Calculated properties

Compound; Space group; Case; Functional; Remark; Initial-state Sc 2p binding-energy shift from the perfect crystal (one atom 4.0 Å from the defect's centre, the higher in value of 2 sorts there) [eV]
cubic Sc2O3; Ia-3, cubic; vacancy–aluminum complex (V_O–Al_Sc), charge 0, on the Sc site with 6 O at 2.12 Å; r²SCAN; such values missed their lab check, which had only other elements; 0.09